Computed values

We ran r2SCAN+rVV10 on Cr(CO)6 adsorbed on fluorinated monoclinic HfO2(-111), with 18.3 F per nm² (coverage 0.76 per nm², intact) (remark: the surface is metastable, as it has a lower form; a bond of the surface opens) and found that its shortest O(adsorbate)-Hf(surface) bond length is 2.45 Å, its largest change in chromium-carbon bond length on adsorption is -0.056 Å and its largest change in carbon-oxygen bond length on adsorption is 0.021 Å.